Simulation summary

BaNiInO₄ (P1̄)
functional: r2SCAN+U
net magnetization: 0.00 μB/atom

TaOsB (Pmma)
functional: r2SCAN
net magnetization: 0.00 μB/atom

Ni₆SiO₈ (Fm3̄m)
functional: r2SCAN+U
net magnetization: 0.00 μB/atom

Y₂Mo₃N₆ (P6̄2m)
functional: r2SCAN
net magnetization: 0.00 μB/atom